First-principles data

## amorphous SiO₂ after drying, with 1.4 free OH/nm² and exposed, strained Si centers, C atom (in C4H10Ga; bonded to 2 H, C and Ga; one of 2 alike) of reacted GaEt3 (split into C4H10Ga (on O) and C2H5 (on Si)), 0.69 nm⁻² coverage
PBEsol ΔSCF on r2SCAN+rVV10 geometries results
remark: not checked against measurements; one small patch, and a learned potential made the glass; the surface is metastable, as it has a lower form; other products may be lower
core-level C 1s binding-energy shift (relative to C bonded to 2 H, C and Ga in gaseous GaEt3): 0.04 eV

## clean Ru(0001), C atom (bonded to 3 H and N) of intact adsorbed MeNH2, 0.99 nm⁻² coverage
r2SCAN ΔSCF on r2SCAN+rVV10 geometries results
remark: not checked against measurements
core-level C 1s binding-energy shift (relative to C bonded to 3 H and N in gaseous MeNH2, after adding the adsorbate-free surface's work function): -0.86 eV
initial-state part of the C 1s shift (relative to C bonded to 3 H and N in gaseous MeNH2, after adding the adsorbate-free surface's work function): 1.79 eV
final-state (screening) part of the C 1s shift (relative to C bonded to 3 H and N in gaseous MeNH2, after adding the adsorbate-free surface's work function): -2.65 eV